When the Y–Ta complex (Y<sub>Zr</sub>–Ta<sub>Zr</sub>) in baddeleyite (zirconia) (charge -1, spin 1/2, about C1 symmetry, nucleus: O with 1 Ta at 2.03 Å and 2 Zr at 2.09 to 2.15 Å, 2.03 Å from the atom with the most spin) is calculated with r²SCAN on HSE06 geometries, the oxygen-17 quadrupole coupling constant (QCC) is -1.50 MHz and the N↑ − N↓ in the atom's Voronoi cell is 0.028 electrons.

We ran rev-vdW-DF2 on SiH3 adsorbed on Si-terminated tetragonal MoSi2(112) precovered with 3.6 (Cp) per nm² (1.65 nm² cell) (remark: this method missed its lab check on clean surfaces; the layer rearranges into a higher form than its reference, and a lower one may exist; the search may have missed a lower arrangement of the layer) and found that its ΔE<sub>form</sub> (ref. SiH<sub>4</sub>(g) and H<sub>2</sub>(g)) is -0.23 eV.

We ran PBEsol on HSE06 geometries on the Zr–Nb complex (Zr<sub>Hf</sub>–Nb<sub>Hf</sub>) in monoclinic hafnium oxide (charge -1, spin 1, about C1 symmetry, nucleus: Nb with 7 O at 2.11 to 2.28 Å, part of the defect and with the most spin) (remark: transition-metal guests' couplings missed their lab check; the orbital term is left out, and may be large) and found that its axial part (A∥ − A<sub>iso</sub>)/2 of the niobium-93 hyperfine tensor is 25.5 MHz.

We ran PBEsol ΔSCF on r²SCAN+rVV10 geometries on an N atom (in C4H12NO3Si; bonded to H, C and Si; accepting an H bond from O, donating an H bond to O) of the adsorbed product of the step O-SiH2(NHtBu)* + O3 → O-SiH(NHtBu)(OOOH)* (earlier: SiH2(NHtBu)2 binds at O-H and loses NHtBu as tBuNH2) on α-cristobalite SiO<sub>2</sub> (101) with silanol number α<sub>OH</sub> = 4.9 nm⁻² (single silanols) (0.61 nm⁻² coverage) (remark: its lab check passed, but had no case like this; the product may have lower forms) and found that its binding energy E<sub>b</sub> of the nitrogen 1s level with respect to the vacuum level of the surface without adsorbates (calibrated to one measured line) is 404.28 eV.

When Al(CH3CH(CH2)CH3)(dmap) adsorbed on Al/Cu-terminated θ-CuAl2(101) (dmap: 1-dimethylamino-2-propoxide) is calculated with rev-vdW-DF2, the net adsorbate charge (Bader partitioning of the electron density) is 0.31 e, the change in work function due to adsorption of one adsorbate per 1.88 nm² is -1.17 eV and the upper end of the adsorbate's harmonic vibrational spectrum is 3058 cm⁻¹.

When Br-doped 2H-MoTe<sub>2</sub> (P63/mmc) with 2.08% of Te sites substituted (5.4×10²⁰ cm⁻³) (layered bulk, q = 0 dopants in a periodic supercell, cell fixed at the host r2SCAN+rVV10 lattice, dopant site m, spin-orbit coupling not included) is calculated with TASK on r²SCAN+rVV10 geometries (remark: not checked against measurements; another form is close in energy, and other methods may prefer it), the total moment μ<sub>tot</sub> per dopant is 1 μ_B, the local spin moment m_Br is 0.01 μ_B and the magnetic moment on the neighbours of Br is 1.51 μ_B.

When CO adsorbed on Ni-terminated δ-Ni2Si(100) (axes b < a < c) precovered with 5.7 CO per nm² (simulation cell of 1.05 nm² in the surface plane) is calculated with rev-vdW-DF2 (remark: this method missed its lab check on clean surfaces), the adsorption energy E<sub>ads</sub> (negative = bound) is -1.49 eV and the change in E<sub>ads</sub> with respect to the pristine surface (positive = less strongly bound) is 0.35 eV.

We ran r²SCAN ΔSCF on r²SCAN+rVV10 geometries on a surface Al atom (bonded to 3 N, and to O of the adsorbate; 1.8 Å below the adsorbate-free surface's top heavy atom) beside intact adsorbed H2O on AlN(0001) with a 3:4 ratio of adsorbed F to top-layer Al (1.00 nm⁻² coverage) (remark: its lab check passed, but had no case like this; the slab has an unscreened polarization field; the slab's own field lowers the top's lines by roughly 0.55 eV against the substrate's; a bond of the surface opens) and found that its ΔE<sub>B</sub>(Al 2p3/2) relative to the substrate line is 0.29 eV and its Al 2p3/2 core-level shift excluding final-state screening, relative to the same line of the substrate is -0.04 eV.

When P on N's site next to interstitial Be in wurtzite GaN in P63mc (charge +2, Cs symmetry, local vibrational mode: the 3rd highest of 6, mostly of atoms other than the defect's Be, in a phonon gap) is calculated with HSE06 at r²SCAN's lattice (remark: its lab check passed, but had no case like this), the harmonic frequency ω is 503 cm⁻¹.

We ran HSE06 ΔSCF on r²SCAN geometries on an In atom (neighbours O at 2.05, 2.11, 2.13, 2.13 and 2.64 Å; nearest metal In at 3.21 Å; 2.4 Å from the defect) at an O vacancy (charge +2; the missing O was bonded to 2 In, 1 Ga and 1 Zn; nearest metals In at 2.4 Å, In at 2.5 Å, Ga at 2.6 Å, Zn at 2.9 Å and Zn at 3.0 Å) in amorphous phase of In-Ga-Zn-O with 3:2:1 cation stoichiometry (remark: not checked against measurements; a learned potential made the glass; without the cell's charged background, about 0.2 eV higher per unit of positive charge) and found that its indium 3d core-level binding energy minus its mean value in the film without defects is 0.49 eV.

We ran RPBE//rev-vdW-DF2 on atomic Al adsorbed on Ru(0001) precovered with 13.2 Al per nm² (1.59 nm² cell) (remark: the same calculation in rev-vdW-DF2 missed its lab check on clean surfaces; the surface itself rearranges; the search may have missed a lower arrangement of the layer; the clean surface's cell may differ in width) and found that its change in E<sub>ads</sub> with respect to the pristine surface (positive = less strongly bound) is -0.11 eV.

When the C–Ti complex (C<sub>i</sub>–Ti<sub>Si</sub>) in 4H-silicon carbide in P6<sub>3</sub>mc, hexagonal (ground-state structure at each charge state q) is calculated with DFT (r2SCAN) (remark: not checked against measurements), the Ω<sub>rel</sub> for q = -1 with E<sub>F</sub> at the valence-band maximum is 17.3 Å^3, the relaxation volume of the defect with charge -1, electron chemical potential at the CBM is 17.0 Å^3, the strain derivative of the defect formation energy, dE_f/dε, for biaxial tension in the (001) plane, q = -1, E<sub>F</sub> at the VBM is -573 meV/%, the minimum ∂E<sub>form</sub>/∂ε over orientations, uniaxial tension along [100] with lateral relaxation, charge state -1, Fermi level at E<sub>v</sub> is -293 meV/% and the maximum strain derivative of the defect formation energy over orientations, uniaxial tension along [100], charge state -1, Fermi level at the VBM is -102 meV/%.

We ran r²SCAN+rVV10 on Y-substituted Pbca Hf<sub>0.5</sub>Zr<sub>0.5</sub>O<sub>2</sub> (antipolar orthorhombic), Y/(all cations) = 12.5%, compensating O vacancy site fraction = 3.12% (on a (111) polar-phase template at +2% epitaxial strain, in its own energetically favored orientation, one Hf<sub>14</sub>Zr<sub>14</sub>Y<sub>4</sub>O<sub>62</sub> quasirandom configuration) and found that its cell volume normalized per cation site is 34.75 Å^3 and its mean of the two in-plane normal stresses (positive in tension) is 5.4 GPa.

We ran rev-vdW-DF2//r²SCAN+rVV10 on the etch step *Ru + *OH + HBr(g) → *Ru-Br + H2O(g) (HBr turning OH into H2O; once the site has reacted with 1 HBr) on bare RuO2(110) (1.18 nm² cell) (remark: not checked against measurements; a better way to the gas may need less; its electronic state is in doubt; no saddle was found; r2SCAN+rVV10's magnetism here may be an artefact) and found that its effective activation energy E<sub>a</sub>,eff (largest uphill climb from any state to a later one, desorption included) is 2.15 eV.

When the 11 O atoms (those within 4 Å of the defect) at interstitial H (charge -1; as H on metal; nearest metals Zn at 1.7 Å, In at 1.9 Å, Zn at 2.7 Å, Zn at 2.8 Å and Zn at 3.0 Å) in a-InZnO (In:Zn = 1:5) is calculated with DFT (r2SCAN) (remark: not checked against measurements; a learned potential made the glass; usually not the lowest form at this charge; includes a lasting rearrangement of the glass; without the cell's charged background, about 0.2 eV higher per unit of positive charge), the mean O 1s ΔBE (initial state, same atoms, defective minus defect-free) is 0.01 eV.

When N at the Σ11 (332) symmetric tilt boundary about [1-10] in fcc Cu (interstitial dopant, areal concentration 0.83×10¹⁸ m⁻²) is calculated with DFT (r2SCAN), the minimum N-Cu distance is 2.06 Å, the Bader charge of the N solute is -1.21 e and the normal expansion relative to the clean grain boundary is 0.02 Å.

We ran DFT (r2SCAN) on a Zn atom (bonded to 4 O; 3.95 Å from the defect) at interstitial H (charge -1; as H on metal; nearest metals Ga at 1.6 Å, Zn at 1.8 Å, Ga at 2.9 Å, Ga at 3.2 Å and Zn at 3.2 Å) in a-GaZnO (Ga:Zn = 2:1) (remark: such values missed their lab check; a learned potential made the glass; usually not the lowest form at this charge) and found that its ⁶⁷Zn NMR quadrupolar coupling parameter C_Q is -24.9 MHz and its asymmetry parameter η of the electric field gradient tensor is 0.16.

When the reaction Hf-O + H2 → Hf-H + H-O of one molecule with one Hf-O bond in glassy Hf<sub>2</sub>Si<sub>2</sub>O<sub>5</sub>N<sub>2</sub> (one scissile bond of 2.21 Å selected for a low-lying transition state, with 6 O around the target Hf and 3 Hf around the leaving O, whose other bonds are at 99° and 137° to it) is calculated with r²SCAN on r²SCAN+rVV10 geometries (remark: the same calculation in r2SCAN+rVV10 missed its lab check on reaction energies; a learned potential made the glass; other bonds change too; the search is unsure in glasses with a metal; the attacked bond doesn't fully break), the ΔE<sub>r</sub> with respect to the isolated gas molecule and the empty glass host (exothermic if < 0) is 0.33 eV.

When an ordered monolayer of the carboxylic acid C5H10O2 (R-COOH → RCOO* + ½ H2, R = butyl) on adsorbate-free Nb(110) surface is calculated with rev-vdW-DF2 (remark: not checked against measurements; a small difference, which magnifies errors; at one density or more, a carboxylate has bent over, and binds through its carbon too), the reaction energy per additional molecule as coverage goes from 3.72 to 4.34 nm⁻² (negative if favourable) is -2.9 eV and the reaction energy per additional molecule as coverage goes from 4.34 to 5.21 nm⁻² (negative if favourable) is -2.6 eV.

We ran RPBE on r²SCAN geometries on one impact of a neutral 25 eV Cl atom on Si(100)-(2×1), with one Br on each dimer atom (incident along the normal, on a line that passes 0.93 Å from Br 2.1 Å above the top and 0.70 Å from Si at the top, slab at 0 K, at the moment of the greatest force on the projectile) (remark: not checked against measurements; one trajectory, not a mean) and found that its potential energy U, with U = 0 for the slab at rest and the projectile infinitely far away is 11.20 eV.

We ran PBEsol ΔSCF on r²SCAN+rVV10 geometries on a C atom (bonded to 3 H and Si; one of 3 alike) of intact adsorbed SiMe3(NMe2) on bare In0.5Ga0.5As(110) (coverage 0.69 per nm²) (remark: its lab check passed, but had no case like this; the alloy is an ordered stand-in) and found that its binding energy E<sub>b</sub> of the carbon 1s level with respect to the vacuum level of the surface without adsorbates (calibrated to one measured line) is 289.46 eV.

When Pca2₁ Hf<sub>0.5</sub>Zr<sub>0.5</sub>O<sub>2</sub> with 6.25% Gd on cation sites, compensated by vacancies on 1.56% of O sites (on a (001) polar-phase template at +2% epitaxial strain, in its own energetically favored orientation, one Hf<sub>15</sub>Zr<sub>15</sub>Gd<sub>2</sub>O<sub>63</sub> quasirandom configuration) is calculated with r²SCAN+rVV10 (remark: not checked against measurements), the shortest axis of the pseudocubic unit cell is 5.000 Å, the pseudocubic lattice parameter b<sub>pc</sub>, with a<sub>pc</sub> ≤ b<sub>pc</sub> ≤ c<sub>pc</sub> is 5.159 Å and the longest pseudocubic lattice constant is 5.374 Å.

We ran LAK on r²SCAN geometries on an In atom (bonded to 4 O; 3.16 Å from the defect) at interstitial H (charge +1; as a hydroxyl; nearest metals Ga at 2.4 Å, Ga at 2.4 Å, Ga at 2.8 Å, Zn at 3.0 Å and Ga at 3.1 Å) in amorphous In-Ga-Zn oxide (In:Ga:Zn = 1:4:1) (remark: such values missed their lab check, which had only other elements; a learned potential made the glass) and found that its indium-115 quadrupolar coupling C_Q is 233 MHz.

When the Zr–Cl complex (Zr<sub>Al</sub>–Cl<sub>O</sub>) in sapphire (alumina) (charge 0, spin 1, about C1 symmetry, nucleus: Zr with 5 O at 2.11 to 2.31 Å and 1 Cl at 2.35 Å, part of the defect and with the most spin) is calculated with hybrid DFT (HSE06) (remark: not checked against measurements; the ground state is unsure), the e²qQ/h (⁹¹Zr) is 53.2 MHz and the η<sub>Q</sub> is 0.84.